{"formula": "In adatom on a free-standing 1T-ZrS₂ monolayer containing a single top-layer S vacancy", "case": "binding site reached from above the sheet", "xc": "r2SCAN+rVV10", "remark": "the spin state depends on the k-mesh", "Hirshfeld magnetic moment of In [Bohr magnetons]": 0.18, "total magnetization [Bohr magnetons]": 1}
{"formula": "one indium atom on an unsupported, defect-free monolayer of InSe", "case": "as adsorbed", "xc": "r2SCAN+rVV10", "remark": "the spin state depends on the k-mesh", "Hirshfeld magnetic moment of In [Bohr magnetons]": 0.04, "total magnetization [Bohr magnetons]": 1}